Simulation summary

crystal	symmetry	case	theory	remark	result	lab value
sillimanite (Al$_2$SiO$_5$)	No. 62	nitrogen substitutional on oxygen ($\mathrm{N_{O}}$) (next to 1 Si), 1 in 20	DFT (LDA)	-	net spin magnetization integrated over the cell 1 μB; maximum local spin moment 0.759 μB	-
frankdicksonite (barium fluoride)	-	(111) surface plane, 18.0 Å film	DFT-PBEsol	-	ionization potential 7.27 eV	-
intermetallic NbW$_2$Mo	No. 44	(010) surface plane, 6.8 Å film	rev-vdW-DF2	-	electron work function 4.90 eV	-
nickel aluminum bismuth antimonide (Ni$_{12}$Al$_2$BiSb)	No. 42	-	MACE-MPA-0 (machine-learned potential)	-	E$_{form}$ -0.19 eV atom⁻¹	-
Cd3TeS2	Cm	Sb substituting for Te, 1 in 6	DFT-r2SCAN	-	net spin magnetization integrated over the cell 0.996 μB; maximum local spin moment 0.248 μB	-
CdSnGe2O7	C2	-	DFT-PBE	-	hole effective mass m$_h$* harmonically averaged over directions 2.671 m_e	-
Ga4Al2P3Sb2As	Cm	-	DFT-PBE	-	theoretical density 4.273 g cm⁻³; mean distance to the closest neighbouring atom 2.449 Å; lattice parameter a 15.18 Å; b lattice parameter 4.077 Å; lattice parameter c 9.717 Å; β (conventional cell) 105.8 deg	-
InAs	Pa-3	(001) surface, 7.5 Å film	MACE-MPA-0 (machine-learned potential)	doubtful: the cells may differ in a second way, such as a distortion that only some of them made, so their differences needn't come from the stated change	surface energy σ 0.23 J m⁻²	InAs (F-43m): surface energy = 0.43 J/m² (single crystal, (110) face, indentation)
TaNbMo2Al12	Pmmm	neutral Al-on-Mo antisite, 32-atom cell, from the pure elements	LAK	doubtful: it includes the strain energy of another functional's geometry	ΔE$_f$ 2.39 eV	-
HfO$_2$ (hafnium oxide)	No. 29	niobium substitutional on hafnium ($\mathrm{Nb_{Hf}}$), 1 in 8	HSEsol	-	computed largest energy gap near the Fermi level 3.222 eV; computed electronic gap between occupied and empty levels 1.703 eV; net spin magnetization integrated over the cell 1 μB; maximum local spin moment 0.473 μB	undoped HfO2 (monoclinic, P21/c): band gap = 5.7 eV
3R-indium monoselenide	-	-	SevenNet-0+D3(BJ) (machine-learned potential)	-	atomic volume 29.8 Å³ per atom	-
Al4GaInN6	P3m1, trigonal	neutral Al monovacancy (VAl) (site 3 of 4), 36-atom supercell, elemental reference states	DFT-PBE	doubtful	ΔE$_f$ 8.71 eV	-
hafnium titanium silicide (HfTiSi$_4$)	No. 38	(010) surface plane, 7.2 Å film	RPBE	doubtful: it includes the strain energy of another functional's geometry	surface energy σ 1.73 J m⁻²	-
W2Se3Te	P21/m	-	DFT-HSE06	-	computed minimum vertical band gap 1.431 eV	-
lead ruthenium oxide (PbRuO$_3$)	No. 140	-	HSEsol	-	computed band gap 0.00 eV	-
AuSbS$_2$	No. 99	-	RPBE+D3	-	density of states within about 0.2 eV of the Fermi energy 0.230 states/eV per atom; Fermi velocity averaged over the Fermi surface 10.44 10⁵ m/s	-
tin hafnium oxide (SnHf$_2$O$_6$)	No. 21	-	HSE06@PBE	-	computed band gap 5.38 eV	-
intermetallic TaNb$_2$Ru$_9$	No. 164	-	MACE-MPA-0 (machine-learned potential)	-	E$_{form}$ -0.14 eV atom⁻¹	-
Ni$_2$GeSi	No. 31	(100) surface plane, 8.5 Å film	PET-OMat-S (machine-learned potential)	-	surface energy σ 1.52 J m⁻²	-
BiSb$_3$Te$_6$	No. 6	2D sheet, 1 layer	PBE+D3(BJ)	-	cleaving energy 0.45 J m⁻²	-
CdHfO$_3$ (cadmium hafnate)	No. 161	neutral vacant hafnium site ($\mathrm{Va_{Hf}}$), 70-atom cell	DFT-r2SCAN	-	net spin magnetization integrated over the cell 4 μB; maximum local spin moment 0.492 μB	-
cubic BAs	F-43m	neutral B vacancy, 54-atom cell	DFT-HSE06	doubtful	net spin magnetization integrated over the cell 3 μB	-
L12 Cu$_3$Pt	-	-	optB88-vdW	-	density of states within about 0.2 eV of the Fermi energy 0.406 states/eV per atom	-
AlF$_3$ (aluminum fluoride)	No. 221	neutral vacant aluminum site ($\mathrm{Va_{Al}}$), 32-atom cell, Al-rich	PBEsol+D3(BJ)	doubtful: it includes the strain energy of another functional's geometry	ΔE$_f$ 17.97 eV	-